{"compound": "Ni diffusion along the coincident-site Cu(111)/Si3N4(0001) heterointerface (β-Si3N4)", "system": "9:1 lattice match, 0° rotation, strains of -0.3% and -0.3% in Si3N4", "method": "r2SCAN meta-GGA", "remark": "this method missed its lab check; an idealized interface", "activation enthalpy of diffusion in the [-101] direction, including any defect formation enthalpy [eV]": 2.15, "activation enthalpy of diffusion in the [1-21] direction, including any defect formation enthalpy [eV]": 2.15, "activation energy difference relative to bulk diffusion, along the easiest direction [eV]": -0.13, "segregation-corrected activation energy difference, Q_gb + E_seg − Q_bulk (easiest direction) [eV]": -0.43}
{"compound": "amorphous In-Ga mixed oxide with a molar In-to-Ga ratio of 2:1", "system": "O atom (bonded to 2 In and 1 Ga at 1.85 to 2.16 Å), undefected host, quenched structure no. 7", "method": "r²SCAN with semicore states", "remark": "such values missed their lab check; a learned potential made the glass", "¹⁷O quadrupolar coupling constant C_Q [MHz]": 5.08}